According to DFT-r2SCAN, Sc6HfIn5 (Immm, No. 71) has a scandium 3d density of states at the Fermi energy per eV per scandium atom of 0.88, a hafnium 5d density of states at the Fermi energy per eV per hafnium atom of 1.45, an indium 5s density of states at the Fermi energy per eV per indium atom of 0.013 and an indium 5p density of states at the Fermi energy per eV per indium atom of 0.20.
At the DFT-r2SCAN level, Ni2AuSi4 (R-3m) shows a shear modulus of 59.9 GPa, a Young's modulus of 160 GPa, a Poisson coefficient of 0.34, a D_calc of 7.23 g cm⁻³, a bulk modulus of elasticity of 162 GPa and an elastic anisotropy index Aᵁ of 1.4.
According to r2SCAN shifted to the HSE06 gap, HfP2O7 (P2_1/c, No. 14) has a long-wavelength refractive index of 1.60, an ion-clamped dielectric constant of 2.56, a refractive index at 589 nm of 1.61, a Δn (long-wavelength limit) of 0.016, a 589 nm birefringence of 0.018 and an Abbe number (νd) of 61.
According to DFT-r2SCAN, CaLaNiAu (Amm2) has a lightness (L*) of 79, a CIE 1976 a* coordinate of 0.00, a b* coordinate in CIELAB colour space of 3 and a chroma C* of 3.
At the DFT-r2SCAN level, Pd4Pt4Zn (I4/mmm) shows a plasma frequency of 5.54 eV, an rms electron group velocity at EF of 3.93 ×10⁵ m/s, a resistivity–mean free path product (ρλ) of 7.61 ×10⁻¹⁶ Ω m², a ħω_p,min of 5.53 eV, a plasma frequency along the direction where it is highest of 5.54 eV and a product of resistivity and electron mean free path along the most favourable axis of 7.50 ×10⁻¹⁶ Ω m².
According to r2SCAN+rVV10, KAgCdSe2 (Cmme, No. 67) has a Vzz(Cd) of 4.50 ×10²¹ V/m², a (Vxx − Vyy)/Vzz at the Cd site of 0.96, a Vzz(Se) of 9.61 ×10²¹ V/m² and a (Vxx − Vyy)/Vzz at the Se site of 0.63.
According to DFT-r2SCAN, Hf2Ni2Sn (P4_2/mnm, No. 136) has a Sn 5p electron count per atom (filled states) of 3.0 and a tin 5p band centre (filled states only, Fermi level at zero) of -3.66 eV.
At the DFT-r2SCAN level, Sc4RuAl3 (P4/mmm) shows a DOS at EF of 0.33 per eV per atom.
According to r2SCAN+rVV10, NaCaPaS4 (Imma, No. 74) has an energy above the convex hull of 55 meV atom⁻¹, a cohesive energy per atom of 5.12 eV atom⁻¹, a D_calc of 3.69 g cm⁻³ and a formation energy with SOC of -1.910 eV atom⁻¹.
According to r2SCAN+rVV10, C10H24Mn2O14 (P-1, No. 2) has a stiffness matrix element C45 of -4.4 GPa, a stiffness matrix element C46 of -3.1 GPa and a stiffness matrix element C56 of 4.3 GPa.
At the DFT-r2SCAN level, AgSnF6 (P-1, No. 2) shows a F 2p electron count per atom (filled states) of 5.6 and a F 2p-band center vs. VBM (occupied states) of -2.91 eV.
According to r2SCAN+rVV10 shifted to the HSE06 gap, SnTcBr6 (C2/m, No. 12) has a calculated onset energy in excess of the band gap Eg of 0.05 eV, an energy at which direct absorption first reaches 10 per micrometre of 1.48 eV, an optical absorption coefficient for vertical transitions at a wavelength of 589 nm of 14 per μm and an ideal solar cell efficiency η (thickness L = 0.5 μm, direct absorption) of 31.9 %.
At the DFT-r2SCAN level, Ti10NiSb5 (I422, No. 97) shows a calculated SOC-corrected band gap of 0.00 eV.
According to r2SCAN+rVV10, C40H24N2Ni2O10 (P-1) has a B0 of 15 GPa.
According to DFT-r2SCAN, Ba3P4O13 (P1, No. 1) has a r2SCAN band gap before spin-orbit correction of 6.03 eV.
According to DFT-r2SCAN, Ni8Ir2Zn (C2/m, No. 12) (remark: metallic, and in good metals electrons carry most of the heat) has a Pugh's ductility index (B/G) of 2.21, a longitudinal sound velocity of 5.47 km s⁻¹, a shear sound velocity of 2.91 km s⁻¹, an average acoustic velocity of 3.25 km s⁻¹, a Debye temperature of 429 K and an amorphous limit of the lattice thermal conductivity of 1.2 W m⁻¹ K⁻¹.
At the r2SCAN+rVV10 level, TlBiSnS3 (P2_1/m, No. 11) shows a Tl 6s electron count per atom (filled states) of 1.9, a Tl 6s-band center vs. VBM (occupied states) of -4.64 eV, a Tl 6p electron count per atom (filled states) of 1.0, a Bi 6s electron count per atom (filled states) of 2.0, a Bi 6s-band center vs. VBM (occupied states) of -10.22 eV and a Bi 6p electron count per atom (filled states) of 2.2.
At the DFT-HSE06 level, MgAuAs (P63/mmc) shows a calculated SOC-corrected band gap of 0.00 eV.
At the r2SCAN+U level, SrCa7Mn7TiO23 (P1, No. 1) shows a B0 of 169 GPa.
At the DFT-r2SCAN level, Ca2Ni3Cu (R-3m, No. 166) shows an interband imaginary permittivity ε″ at 3 eV of 9.8 and an interband imaginary permittivity ε″ at 5 eV of 5.4.
According to DFT-r2SCAN, Mg3ZrAu2 (Pmc21) has a DOS at EF of 0.51 per eV per atom.
At the DFT-r2SCAN level, Ca2PtAu (Amm2) shows a R(450 nm) of 46 %, a R(550 nm) of 51 %, a R(633 nm) of 46 % and a R(650 nm) of 45 %.
At the DFT-r2SCAN level, PdPt3Cu2 (P-3m1, No. 164) shows an interband imaginary permittivity ε″ at 3 eV of 11 and an interband imaginary permittivity ε″ at 5 eV of 4.8.
At the DFT-r2SCAN level, Hf2CoNi6 (C2/m) shows a plasma frequency of 3.41 eV, an rms electron group velocity at EF of 2.71 ×10⁵ m/s, a resistivity–mean free path product (ρλ) of 12.7 ×10⁻¹⁶ Ω m², a ħω_p,min of 3.21 eV, a plasma frequency along the direction where it is highest of 3.69 eV and a product of resistivity and electron mean free path along the most favourable axis of 11.1 ×10⁻¹⁶ Ω m².